a-InGaZnO4, In atom (neighbours O at 2.15, 2.17, 2.23 and 2.25 Å; nearest metal Ga at 2.96 Å; 3.87 Å from the defect) with the most spin in its sphere at an O vacancy holding one H (charge 0; as H on metal; the missing O was bonded to 2 In and 1 Ga; nearest metals Ga at 2.1 Å, Ga at 2.3 Å, In at 2.5 Å, In at 2.7 Å and In at 3.4 Å) by DFT (r2SCAN) (remark: not checked against measurements; a learned potential made the glass; it may ionize in a larger cell; this method's Ga and In couplings were 30 to 70% too small in two measured radicals; the isotropic part lacks core polarization; this form is never the stable one in HSE06) -> ¹¹⁵In isotropic hyperfine coupling constant 6598 MHz, ¹¹⁵In hyperfine coupling tensor principal component (smallest in magnitude) 6547 MHz, principal hyperfine parameter A_ii of ¹¹⁵In (second largest in magnitude) 6549 MHz, ¹¹⁵In HFCC (largest-magnitude principal component) 6697 MHz